Computed values

Crystal; Space group; System; Theory; Remark; Result
the reaction CH3C(O)O* → CH3CO* + O* on Ir(111); -; -; optB88-vdW//rev-vdW-DF2; not checked against measurements; reaction energy (each species adsorbed separately) 0.38 eV
bare Mo(110); -; "reaction [C4H9S]* + Mo(NMe2)4 → NMe2* + [C4H9S]Mo(NMe2)3 (Mo(NMe2)4 = tetrakis(dimethylamido)molybdenum) at a full inhibitor layer of butanethiol (bound by BuSH → C4H9S* + ½ H2; 5.9 per nm²), 1.54 nm² cell"; rev-vdW-DF2//r2SCAN+rVV10; "not checked against measurements; an inhibitor lifts off the surface, over an unknown barrier; from a constrained structure, not a true saddle"; "transition-state energy (relative to the separated reactants) 6.84 eV; activation barrier (from the adsorbed state) 7.25 eV"
tetragonal ditantalum silicide; I4/mcm, #140; Ta self-interstitial, displacing one Si atom from its lattice site; PBEsol + defect scattering theory; "not checked against measurements; less reliable, as a host atom has left its site; spin-orbit coupling would change it"; residual resistivity in the dilute limit (averaged over directions) 84.0 μΩ cm per at.%
amorphous In-Ga-Zn oxide (In:Ga:Zn = 1:1:4); -; "Zn atom (bonded to 5 O; 3.28 Å from the defect) at interstitial H (charge -1; as H on metal; nearest metals Zn at 1.7 Å, Zn at 1.8 Å, Zn at 2.2 Å, Zn at 2.7 Å and Zn at 2.9 Å)"; LAK on r2SCAN geometries; "such values missed their lab check; a learned potential made the glass; usually not the lowest form at this charge"; quadrupole coupling C_Q of ⁶⁷Zn -19.2 MHz
clean W(110) surface; -; "tetrakis(dimethylamido)hafnium adsorbed on a full inhibitor layer of 2,2,6,6-tetramethyl-3,5-heptanedione (enol) (bound by Hthd → C11H19O2* + ½ H2; 1.3 per nm²), lateral cell area 1.48 nm², under 10 Pa of gas"; transition-state theory on rev-vdW-DF2//r2SCAN+rVV10; "not checked against measurements; with estimated vibrations"; log10 of the equilibrium fractional coverage by the intact molecule, ignoring reactions (250 °C) -9.2
amorphous SiO₂ with 4.1 OH/nm²; -; "reaction [C4H9O3P]H* + MoO2Cl2 → [C4H9O3P]MoO2Cl* + HCl at a full inhibitor layer of butylphosphonic acid (bound by BuPO3H2 + OH* → PC4H10O3* + H2O; 3.4 per nm²), simulation cell cross-section 1.45 nm²"; r2SCAN+rVV10; "one patch of a glass that a learned potential made; the slab has a lower form"; "reacting H-Cl distance at the transition state 1.47 Å; reacting Mo-O distance at the transition state 2.29 Å; reacting O-H distance at the transition state 1.30 Å; reacting Mo-Cl distance at the transition state 2.81 Å"
monoclinic hafnium zirconate; Pc, #7; Sb replacing Hf, spin-1/2 center of approximate C1 symmetry in the -2 charge state, polar o-phase, Hf and Zr ordered on alternate (001) planes; r2SCAN on HSE06 geometries; "this charge is never the stable one; a lower, rearranged state exists"; "net spin on all the Hf atoms 0.05 electrons; net spin on all the O atoms 0.31 electrons; net spin on all the Sb atoms 0.06 electrons; net spin on all the Zr atoms 0.58 electrons"
Ge-substituted 4H-SiC (P63mc, 2.78% of C atoms replaced, dopant density 1.3×10²¹ cm⁻³); -; periodic array of neutral dopants, site beside 4 Si (quasi-cubic), at the undoped r2SCAN lattice, site symmetry 3m; DFT (r2SCAN); "not checked against measurements; another form is close in energy, and other methods may prefer it"; "mean nearest-neighbor distance of Ge 2.151 Å; shortest nearest-neighbor distance of Ge 2.149 Å; longest nearest-neighbor distance of Ge 2.157 Å; displacement of Ge from the lattice site 0.03 Å; mean nearest-neighbor distance of the replaced atom in the undoped host 1.887 Å; mean linear lattice strain if the cell were freed 0.759 %"
a-InGaZnO₄; -; "Ga atom (with a share of the trapped electrons; neighbours O at 1.89, 1.90 and 1.99 Å; nearest metal Zn at 2.58 Å; 1.32 Å from the defect) at an O vacancy (charge 0; the missing O was bonded to 2 Ga and 1 Zn; nearest metals Ga at 1.3 Å, Zn at 1.9 Å, Ga at 2.5 Å, Ga at 3.1 Å and Zn at 3.4 Å)"; HSE06 ΔSCF on r2SCAN geometries; "not checked against measurements; a learned potential made the glass"; core-level Ga 2p binding-energy shift (relative to its element's mean in the defect-free film) -0.97 eV
orthorhombic rhodium monosilicide; Pnma, #62; -; DFT (r2SCAN); not checked against measurements; bulk ballistic conductance per area at 300 K (along [010]) 0.377 ×10¹⁵ S/m²
amorphous Ga-Zn oxide (Ga:Zn = 2:1); -; "O atom (neighbours Ga at 1.79 Å (which has 4 O), Ga at 1.82 Å (5 O); 3.53 Å from the defect) at an O vacancy holding one H (charge -1; as H on metal; the missing O was bonded to 2 Ga and 2 Zn; nearest metals Ga at 1.1 Å, Ga at 1.7 Å, Zn at 2.5 Å, Ga at 3.2 Å and Zn at 3.4 Å)"; HSE06 on r2SCAN geometries; "such values missed their lab check; a learned potential made the glass; metals trap two of the electrons, and in HSE06 such forms are almost never as stable as charge +1; includes a lasting rearrangement of the glass"; "quadrupole coupling C_Q of ¹⁷O -4.85 MHz; field-gradient asymmetry η 0.74"
Ta at the (20-21)[1-210] symmetric tilt boundary in hexagonal close-packed Ru; -; solute in place of Ru, solute density per area 4.18 nm⁻²; LAK + Landauer transport; "the same calculation in r2SCAN missed its lab check on pure metals' clean boundaries; may not be converged"; "specific resistance added to the clean boundary's 0.122 fΩ m²; specific resistance 0.588 fΩ m²; mean electron reflection probability 46.9 %; Landauer conductance per area 0.7980 ×10¹⁵ S/m²"
cleavage of the Si–Si bond in the Si cluster model Si(OH)₂F-SiH₃ by HF in water; -; 3 extra explicit H2O, [etchant] = 1 M, associative pathway; DLPNO-CCSD(T)/CBS//B3LYP-D4 plus ωB97M-V/SMD solvation; this method missed its lab check; "Gibbs energy barrier at 25 °C (largest rise from the reactants or any minimum reached first) 92.7 kJ/mol; log10 of the Eyring rate per bond in s⁻¹ (25 °C, 1 mol/L of etchant) -3.4"
polar orthorhombic (Pca21) HfO2 with Fe on 18.8% of the cation sites and compensating vacancies on 4.69% of the O sites; -; stress-free, one quasi-random Hf26Fe6O61 cell, uniform polarization reversal with the polar and spacer layers swapping roles; DFT-LDA; "the same calculation in r2SCAN+rVV10 missed its lab check; an electronic state is unsure; real films switch at far lower fields"; "intrinsic coercive field from the path's steepest slope (forward) 8.9 MV/cm; intrinsic coercive field from the path's steepest slope (backward) 5.9 MV/cm"
amorphous In-Ga-Zn oxide (In:Ga:Zn = 2:2:1); -; "In atom (bonded to 6 O; 2.71 Å from the defect) at interstitial H (charge -1; as H on metal; nearest metals Ga at 1.8 Å, In at 2.0 Å, In at 2.7 Å, In at 3.0 Å and Ga at 3.0 Å)"; DFT (r2SCAN); "such values missed their lab check, which had only other elements; a learned potential made the glass; usually not the lowest form at this charge"; "quadrupole coupling C_Q of ¹¹⁵In 174 MHz; field-gradient asymmetry η 0.15"
hydrolysis of the Si–Ge bond in the SiGe cluster model Si(GeH₃)(OH)₂-GeH₃ by H2O in aqueous solution; -; associative mechanism, in pure water, 3 extra water molecules treated explicitly; PBE0-D3(BJ)/SMD//B3LYP-D4; "this method missed its lab check; ωB97M-V's barriers for Ge and SiGe are far above those from measured etch rates"; "Gibbs energy barrier at 25 °C (largest rise from the reactants or any minimum reached first) 73.5 kJ/mol; log10 of the Eyring rate per bond in s⁻¹ (25 °C, in pure water) -0.1"
gaseous VO(NH2); -; name: amidooxovanadium; B2GP-PLYP-D3(BJ)//ωB97X-D3(BJ); not checked against measurements; "vertical ionization energy 8.36 eV; vertical electron affinity 1.07 eV; adiabatic electron affinity 1.18 eV; anion vertical detachment energy 1.20 eV"
diffusion of the Ir vacancy along the coincidence interface of IrAl(110) with Ta-terminated WC-type TaN(0001); -; matched at 9:16 surface cells, rotated by 5.9°, TaN strained by -0.4% and -4.2%; RPBE; "the same calculation in r2SCAN missed its lab check; an idealized interface"; "migration barrier (along [001]) 3.27 eV; migration barrier (along [1-10]) 3.27 eV; migration barrier in the easiest direction minus the bulk's -0.97 eV; migration barrier in the easiest direction minus the bulk's, plus the segregation energy -0.19 eV"
SiO₂ on Si(001), model 3; -; Si dangling bond (backed by three Si, a model of the Pb1 centre) near the interface, 1.0 Å into the Si from interface 1, total charge 0, reaction: Si-H → bare Si + H in a nearby bond; r2SCAN + transition-state theory with a kT/h prefactor; "one path at one site in one model; the same calculation in HSE06 missed its lab check"; "log10 of the zero-point-corrected forward rate per second (at 125 °C) -18.0; log10 of the zero-point-corrected forward rate per second (at 400 °C) -5.2; log10 of the zero-point-corrected reverse rate per second (at 125 °C) 6.7; log10 of the zero-point-corrected reverse rate per second (at 400 °C) 9.5"
a free-standing (110) film of 8 cation layers cut from polar orthorhombic (Pca21) ZrO2; -; polar axis c, with 3 H2O taken up on each face per 37 Å² cell; r2SCAN+rVV10; not checked against measurements; "effective coordination number in cation layer 1 (counted from the surface, mean of both faces) 6.7; effective coordination number in cation layer 2 (counted from the surface, mean of both faces) 6.5; effective coordination number in cation layer 3 (counted from the surface, mean of both faces) 6.7; effective coordination number in cation layer 4 (counted from the surface, mean of both faces) 6.7"
loss of one H atom from adsorbed SiH₂I to the surface, forming SiHI* and H*, on Si-terminated MoSi₂(112) in the tetragonal phase; -; -; harmonic transition-state theory on optB88-vdW//rev-vdW-DF2; the same calculation in rev-vdW-DF2 missed its lab check on barriers; "log10 of the forward rate constant in s⁻¹ (200 °C) 4.9; log10 of the forward rate constant in s⁻¹ (300 °C) 6.2; log10 of the forward rate constant in s⁻¹ (400 °C) 7.2; log10 of the backward rate constant in s⁻¹ (300 °C, per site at unit coverages) 4.1"
gas-phase reaction V(CF3)Cl3 → VCl3 + CF3; -; -; ωB97M-V//PBE0-D3(BJ); unsure, as CCSD(T) disagrees; "bond dissociation enthalpy at 298 K 143.5 kJ/mol; Gibbs energy of reaction at 298 K and 1 bar 92 kJ/mol; Gibbs energy of reaction at 500 K and 1 bar 55 kJ/mol; Gibbs energy of reaction at 700 K and 1 bar 19 kJ/mol"
free-standing (011) slab of polar orthorhombic (Pca21) HfO₂ with 8 cation layers; -; polar axis along c, 3 O replaced by NH on each surface per 37 Å² cell; r2SCAN+rVV10; not checked against measurements; spacing between cation layers 7 and 8 (counted from the polarization's positive face) 1.580 Å
clean Si(001)-(2×1) surface; -; "reaction GeH4(g) → GeH3* + H* (dissociative adsorption; GeH3 goes to the Si atom and H to the As atom) at the two atoms of one dimer (bare Si and bare As), periodic surface cell, 2.36 nm²"; RPBE//r2SCAN+rVV10; "r2SCAN+rVV10 missed its lab check on barriers; a lower path may exist; other bonds change too; the product isn't quite the equation's"; reverse barrier 0.48 eV